- Ru(0001)-(2×2) with 0.25 ML of O in hcp sites, Si atom (in Cl2Si; bonded to 2 Cl, and to O and Ru of the surface) of reacted SiCl4 (split into Cl2Si (on O and Ru) and 2 × Cl (on Ru)), areal coverage of 0.99 per square nanometer: RPBE ΔSCF on r2SCAN+rVV10 geometries (remark: its lab check passed, but had no case like this; other products may be lower) Si 2p3/2 binding energy (referenced to the Fermi level, calibrated to one measured line) 100.77 eV
- amorphous SiO2 with 4.1×10¹⁴ OH/cm², reaction O-H* + SiMe3(NEt2) → O-SiMe3* + HNEt2 (SiMe3(NEt2) = (diethylamino)trimethylsilane), 1.45 nm² supercell, gas pressure 10 Pa: transition-state theory on rev-vdW-DF2//r2SCAN+rVV10 (remark: this method missed its lab check on sticking probabilities; one patch of a glass that a learned potential made; the adsorbed and transition states count from slightly different forms of the surface; the reference surface relaxed to a lower form; the slab has a lower form) Arrhenius activation energy for reaction from the adsorbed state (250 °C) 0.49 eV, log10 of the forward rate constant from the adsorbed state (s⁻¹) at 250 °C 6.9
- W(110) (clean surface), C atom (bonded to 3 H and N; one of 6 alike) of intact adsorbed HfCp(NMe2)3, areal coverage of 0.88 per square nanometer: RPBE ΔSCF on r2SCAN+rVV10 geometries (remark: its lab check passed, but had no case like this) C 1s binding energy (referenced to the Fermi level, calibrated to one measured line) 285.50 eV
- amorphous TiO2 with 4.1×10¹⁴ OH/cm², reaction O-H* + MoO2Cl2 → O-MoO2Cl* + HCl at a full inhibitor layer of aniline (bound by aniline + OH* → C6H6N* + H2O; 2.7 per nm²), less one molecule per cell,, 1.46 nm² supercell, gas pressure 10 Pa: transition-state theory on HSE06-D3(BJ)//r2SCAN+rVV10 (remark: not checked against measurements; one patch of a glass that a learned potential made; with estimated vibrations) lg(r_net / s⁻¹) per site, competing pathways excluded, T = 250 °C 4.0, lg(r_net / s⁻¹) per site, competing pathways excluded, T = 400 °C 3.9, lg(r_net / s⁻¹) per site, competing pathways excluded, T = 550 °C 3.2
- the gas-phase reaction P(NEt2)3 + H2O → P(NEt2)2(OH) + HNEt2: transition-state theory on ωB97M-V//PBE0-D3(BJ) (remark: not checked against measurements; the barrier from the reactants' complex may be much higher) log10 of the rate per molecule in s⁻¹ at a co-reactant partial pressure of 100 Pa and 200 °C -12.7, log10 of the rate per molecule in s⁻¹ at a co-reactant partial pressure of 100 Pa and 300 °C -10.2, log10 of the rate per molecule in s⁻¹ at a co-reactant partial pressure of 100 Pa and 400 °C -8.3
- perovskite SrTiO3 with 4 Ba for Sr in 8 formula units, one quasi-random cell, (001) film at +3% biaxial strain, space group Ama2: PBEsol (remark: not checked against measurements; for one orientation of the dopants) calculated E_gap 2.33 eV
- fluorinated MgO(111), with 13.1 bridging F per nm², surface O atom (bonded to 3 Mg, and to O of the adsorbate; 2.7 Å below the adsorbate-free surface's top heavy atom) beside adsorbed atomic O, areal coverage of 1.09 per square nanometer: r2SCAN on r2SCAN+rVV10 geometries (remark: a bond of the surface opens) initial-state Bader charge of O (no core hole) -0.84 e, Bader atomic charge q(O) in the core-hole final state, hole charge counted -0.45 e
- tetragonal (P42/nmc) Hf0.5Zr0.5O2 doped with Ge on 3.12% of the cation sites, plus uncompensated vacancies on 3.12% of the O sites, σ = 0, single SQS configuration, Zr16Hf15GeO62: PBEsol (remark: the same calculation in r2SCAN+rVV10 missed its lab check) relative energy (polar Pca2_1 phase = 0) 23.7 meV per formula unit
- titanium aluminum nitride TiAlN2 (No. 141), H in an interstitial position, other low-energy H position, CN = 1 (N), 0.90 Å to the nearest regular N lattice site: RPBE on rescaled r2SCAN geometries (remark: not checked against measurements) relative energy (above r2SCAN's most stable site, which has H next to 2 Ti and 4 N and 2 Al; without zero-point energy) 0.00 eV
- amorphous In-Ga-Zn oxide (In:Ga:Zn = 4:2:3), In atom (bonded to 6 O at 2.05 to 2.48 Å), defect-free, quenched sample 6: r2SCAN with semicore states (remark: such values missed their lab check, which had only other elements; a learned potential made the glass) C_Q(¹¹⁵In) -271 MHz
- CO* on N/Ti-terminated TiN(100): r2SCAN+rVV10//rev-vdW-DF2 (remark: the same calculation in rev-vdW-DF2 missed its lab check) surface binding energy of the adsorbate, Eb (negative if bound) -0.94 eV, ΔEf (vs. CH4(g), H2O(g), H2(g)) 2.13 eV
- interstitial H in a stack of amorphous Al2O3 between TiN(001) electrodes with 5.2 extra O per nm², d = 2.5 Å from the electrode's outermost plane, interface 1, 8.6×10¹³ cm^-2: r²SCAN (remark: one site in one model) number of electrons transferred from the defect to the electrode (Bader) 0.34, minimum bond length at the H atom (H–O bond) 1 Å, hydrogen Bader charge 0.62 e
- the gas-phase ion-pair formation e⁻ + IrOF4 → IrOF3⁺ + F⁻ + e⁻: B2GP-PLYP-D3(BJ)//ωB97X-D3(BJ) (remark: not checked against measurements) thermochemical threshold Eth(0 K) 10.71 eV
- amorphous 2:1:2 indium-gallium-zinc oxide, Zn atom (bonded to 4 O and 1 H; to 4 O without the defect; 1.74 Å from the defect) at interstitial H (charge -1; as H on metal; nearest metals Zn at 1.7 Å, Zn at 1.7 Å, In at 2.7 Å, In at 3.2 Å and Zn at 3.4 Å): HSE06 on r2SCAN geometries (remark: such values missed their lab check; a learned potential made the glass; usually not the lowest form at this charge) ⁶⁷Zn quadrupole coupling constant (C_Q) 18.1 MHz
- Ir(111) surface with an ethylcyclopentadienyl adlayer, 1.03 nm² surface supercell: RPBE//rev-vdW-DF2 (remark: not checked against measurements) average formation energy per adsorbate with respect to CH4 and H2 gases, 1.0 adsorbates/nm² 7.35 eV, average formation energy per adsorbate with respect to CH4 and H2 gases, 1.9 adsorbates/nm² 7.48 eV, average formation energy per adsorbate with respect to CH4 and H2 gases, 2.9 adsorbates/nm² 8.02 eV
- Pd/Si-terminated Fe2P-type Pd2Si(0001) roughened by 0.5 monolayer of its own atoms on random lattice sites, mean of 2 samples, cut with its top layer 1.75 Å above the next (Pd/Si) layer, termination variant 1, 145 Å² surface cell: r²SCAN (remark: not checked against measurements) fraction of reflected electrons with conserved in-plane wavevector 0.46, electron interband reflection coefficient 0.45
- CH3OH on Mo(111): optB88-vdW//rev-vdW-DF2 (remark: the same calculation in rev-vdW-DF2 missed its lab check on binding energies) adsorption free energy in the harmonic approximation at 200 °C and 10 Pa 0.23 eV, adsorption free energy in the harmonic approximation at 300 °C and 10 Pa 0.46 eV, adsorption free energy in the harmonic approximation at 400 °C and 10 Pa 0.69 eV
- m-ZrO2 (P21/c) with 12.5 cat.% Ce clustered on adjacent cation sites, unstrained Zr28Ce4O64 supercell: r2SCAN+rVV10 effective coordination number around Ce 6.7, d_mean(Ce), bond length 2.256 Å, effective coordination number around Zr 6.7, d_mean(Zr), bond length 2.148 Å, effective coordination number around O 3.4, d_mean(O), bond length 2.159 Å
- Cu-Al compound CuAl (No. 12), Mg-on-Cu substitution, copper site, Wyckoff 2a, monoclinic angle β = 125°: PBEsol + defect scattering theory (remark: not checked against measurements; may not be converged with the cell's size) direction-averaged residual resistivity per atomic percent in the dilute limit 2.42 μΩ cm per at.%
- Cd-doped GaN (P63mc, 2.78% of Ga sites substituted, 1.2×10²¹ cm⁻³), periodic dopants in charge state q = 0, undoped lattice parameters from r2SCAN, w/o SOC: TASK on r2SCAN geometries (remark: not checked against measurements; its carriers are neither clearly free nor bound) total spin moment per impurity 0.94 μ_B, local magnetic moment of Cd 0.05 μ_B, magnetic moment on the nearest neighbors of Cd 0.44 μ_B
- (0001) surface of β-Si3N4 bearing 6.0 NH2 and 6.0 NH per square nanometer, band of the rock of CH3 bonded to Si (2 modes per cell) at the reacting site after the step N-H* + SiMe2(NMe2)2 → N-SiMe(NMe2)2* + CH4, 1.5 nm² supercell: rev-vdW-DF2 (remark: not checked against measurements; the product may have lower forms) infrared band strength per cell for out-of-plane polarisation 13 km/mol
- gaseous MoCl4Br, name: bromotetrachloromolybdenum: binary-encounter-Bethe (BEB) theory on Hartree-Fock orbitals with an ωB97M-V threshold (remark: not checked against measurements; its ionization threshold is unsure; Hartree-Fock's electronic state may differ from DFT's) total ionisation cross section σ_ion for 10 eV electrons 0.0483 Å², total ionisation cross section σ_ion for 12 eV electrons 0.255 Å², total ionisation cross section σ_ion for 15 eV electrons 2.08 Å², total ionisation cross section σ_ion for 20 eV electrons 6.85 Å², total ionisation cross section σ_ion for 30 eV electrons 13.2 Å², total ionisation cross section σ_ion for 50 eV electrons 18.2 Å²
- amorphous 1:3:6 indium-gallium-zinc oxide, O atom (neighbours Ga at 1.85 Å (which has 4 O), Zn at 2.02 Å (4 O), In at 2.23 Å (5 O); 2.41 Å from the defect) at an O vacancy (charge +1; the missing O was bonded to 1 In, 2 Ga and 1 Zn; nearest metals Ga at 1.7 Å, Zn at 1.9 Å, In at 2.5 Å, Ga at 2.7 Å and Ga at 3.0 Å): LAK on r2SCAN geometries (remark: a learned potential made the glass; it may ionize in a larger cell; this form is never the stable one in HSE06) integrated s spin density within the atom's PAW sphere 0.006 electrons, p contribution to the atom's net spin in its projector augmented-wave (PAW) sphere 0.022 electrons
- Ce-doped polar orthorhombic Hf0.5Zr0.5O2 (Pca2₁) with Ce on 6.25% of cation sites, (111) film, -3% biaxial strain, Hf15Zr15Ce2O64 SQS cell, single domain, axis 1 = long axis, axis 3 ∥ P (fluorite reference): LDA (remark: not checked against measurements) elastic tensor component C44 87 GPa, elastic tensor component C55 98 GPa, elastic tensor component C66 137 GPa